Computed values

ordered GaTe0.5Se0.5 (No. 156), free-standing 2D crystal, 2 layers thick
functional: PBEsol+D3(BJ)
cleavage energy: 0.51 J/m²

P, point defect Ge_{P} in a sheet, 1/32 substitution
functional: DFT-PBEsol
electron affinity: 5.28 eV